Formula & Symmetry & Case & Method & Remark & Result \\
\hline
CaCuZnAl & R3m & neutral Ca vacancy, 32-atom cell & DFT-PBEsol & - & density of states N(E) averaged over approximately EF ± 0.4 eV 0.405 states/eV per atom \\
Nb₁₇FeS₁₈ & R3m, No. 160 & - & DFT-r2SCAN & - & density of states N(E) averaged over approximately EF ± 0.4 eV 0.540 states/eV per atom \\
TiMo₃S₂Te₆ & P3m1, No. 156 & neutral sulfur-site vacancy (V_S) (site 1 of 2), supercell of 36 atoms & DFT (LDA) & - & density of states N(E) averaged over approximately EF ± 0.4 eV 0.453 states/eV per atom \\
Ba₃Ti₂InO₉ & P3̄m1, No. 164 & - & DFT-PBEsol & - & density of states N(E) averaged over approximately EF ± 0.4 eV 0.595 states/eV per atom; spin polarisation of the electronic states near the Fermi level -19.43 %; largest local spin magnetic moment μ_spin 0.139 μB \\
Hf4NiSi & P4/mcc & neutral Si-on-Ni antisite, 24-atom cell & DFT (LDA) & - & density of states N(E) averaged over approximately EF ± 0.4 eV 0.888 states/eV per atom \\
ordered Hf₀.₈₇₅Zr₀.₁₂₅N & P1̄, No. 2 & - & rev-vdW-DF2 & - & density of states N(E) averaged over approximately EF ± 0.4 eV 0.308 states/eV per atom \\
Cu4Si & I4/m & - & r²SCAN-L & - & density of states N(E) averaged over approximately EF ± 0.4 eV 0.260 states/eV per atom \\
CrAu₁₂In₃ & P4/mmm, No. 123 & cadmium dopant on an indium site (Cd_In) (site 1 of 2), 1/6 substitution & DFT-r2SCAN & - & density of states N(E) averaged over approximately EF ± 0.4 eV 0.341 states/eV per atom; spin polarisation of the electronic states near the Fermi level 0.65 %; net spin magnetic moment per cell 8.882 μB; largest local spin magnetic moment μ_spin 4.026 μB \\
Ag₁₂CuIn₃ & P4/mmm, No. 123 & neutral silver-site vacancy (V_Ag) (site 1 of 5), supercell of 32 atoms & DFT-r2SCAN & - & density of states N(E) averaged over approximately EF ± 0.4 eV 0.306 states/eV per atom \\
La₂Pt₃SnSi₄ & P4̄m2, No. 115 & - & MS-PBEl & - & density of states N(E) averaged over approximately EF ± 0.4 eV 0.288 states/eV per atom \\
Y₅PtSe₄ & Fmmm, No. 69 & sulfur dopant on a selenium site (S_Se) (site 1 of 2), 1/12 substitution & DFT-r2SCAN & - & density of states N(E) averaged over approximately EF ± 0.4 eV 0.522 states/eV per atom \\
BaMn₂Bi₂ & I4/mmm, No. 139 & antimony dopant on a bismuth site (Sb_Bi), 1/10 substitution & DFT-r2SCAN & not the ground state & density of states N(E) averaged over approximately EF ± 0.4 eV 0.539 states/eV per atom; spin polarisation of the electronic states near the Fermi level -44.11 %; net spin magnetic moment per cell 47.12 μB; largest local spin magnetic moment μ_spin 4.516 μB \\
La₄SnAsS₂ & P2/m, No. 10 & phosphorus dopant on an arsenic site (P_As), 1/4 substitution & N12 & - & density of states N(E) averaged over approximately EF ± 0.4 eV 0.512 states/eV per atom \\
PtSeTe & C2/m, No. 12 & gallium dopant on a platinum site (Ga_Pt) (next to 6 Se), 1/12 substitution & r²SCAN+D3(BJ) & - & density of states N(E) averaged over approximately EF ± 0.4 eV 0.251 states/eV per atom \\
RhPt₈ & I4/mmm, No. 139 & aluminum dopant on a platinum site (Al_Pt) (next to 11 Pt and 1 Rh), 1/24 substitution & DFT-PBEsol & - & density of states N(E) averaged over approximately EF ± 0.4 eV 1.359 states/eV per atom \\
Y₈Ge₅Te & I4̄, No. 82 & neutral carbon interstitial defect (Cᵢ), supercell of 28 atoms & DFT-r2SCAN & - & density of states N(E) averaged over approximately EF ± 0.4 eV 0.477 states/eV per atom \\
Ti₂Co₃Al & Cmmm, No. 65 & tantalum dopant on a titanium site (Ta_Ti), 1/8 substitution & DFT-r2SCAN & - & density of states N(E) averaged over approximately EF ± 0.4 eV 0.358 states/eV per atom; spin polarisation of the electronic states near the Fermi level 82.83 %; net spin magnetic moment per cell 9.005 μB; largest local spin magnetic moment μ_spin 1.208 μB \\
ordered Ta₀.₅Nb₀.₅Co₂ & Cmc2₁, No. 36 & - & DFT-PBEsol & - & density of states N(E) averaged over approximately EF ± 0.4 eV 1.449 states/eV per atom; spin polarisation of the electronic states near the Fermi level -3.18 %; largest local spin magnetic moment μ_spin 0.195 μB; mixing energy relative to TaCo₂ and NbCo₂ in the P63/mmc structure 0.384 meV/atom \\
Fe₂Ir₉Ni & P4/mmm, No. 123 & - & r²SCAN+rVV10 & - & density of states N(E) averaged over approximately EF ± 0.4 eV 1.117 states/eV per atom \\
Sc₅CN₄ & I4/m, No. 87 & - & DFT-HSE06 & - & density of states N(E) averaged over approximately EF ± 0.4 eV 0.219 states/eV per atom \\
TaFePt₂ & I4/mmm, No. 139 & neutral iron-site vacancy (V_Fe), supercell of 36 atoms & OFR2 & - & density of states N(E) averaged over approximately EF ± 0.4 eV 0.569 states/eV per atom; spin polarisation of the electronic states near the Fermi level -41.23 %; net spin magnetic moment per cell 19.01 μB; largest local spin magnetic moment μ_spin 2.523 μB \\
Nb₅BGe₃ & P6₃/mcm, No. 193 & - & DFT-HSE06 & - & density of states N(E) averaged over approximately EF ± 0.4 eV 0.388 states/eV per atom \\
W₃GaAl₃Ge₂ & C2, No. 5 & neutral carbon interstitial defect (Cᵢ), supercell of 27 atoms & r²SCAN+D3(BJ)+SOC & - & density of states N(E) averaged over approximately EF ± 0.4 eV 0.360 states/eV per atom \\
AgCu₂MnSe₄ & I4̄2m, No. 121 & - & r²SCAN+rVV10 & - & density of states N(E) averaged over approximately EF ± 0.4 eV 0.659 states/eV per atom; spin polarisation of the electronic states near the Fermi level 26.38 %; largest local spin magnetic moment μ_spin 3.711 μB \\